| compound | symmetry | method | remark | E<sub>form</sub> [eV/atom] |
|---|---|---|---|---|
| tetragonal LaPtPO | P4/nmm, #129 | PBEsol | - | -2.0 |
| tetragonal HfIr<sub>5</sub>Cd<sub>4</sub> | P4/mmm, #123 | PET-OMat-S (machine-learned potential) | - | 0.0 |
| tetragonal Ti<sub>2</sub>Si | I4/mcm, #140 | PBEsol | - | -0.7 |
| orthorhombic Zr<sub>4</sub>Ti<sub>2</sub>MoBi | Amm2, #38 | HSE06 | - | -0.1 |
| CeCu2BiO2Se2 | P4mm | HSE06 | doubtful: it includes the strain energy of another functional's geometry | -1.5 |
| Nb3Co4Ge4 | Immm | HSE06 | - | -0.2 |
| tetragonal LaGeTaO<sub>6</sub> | P4<sub>2</sub>nm, #102 | SevenNet-0 (machine-learned potential) | - | -2.6 |
| trigonal Hg<sub>2</sub>ZnS<sub>3</sub> | P-3m1, #164 | PBEsol | - | -0.2 |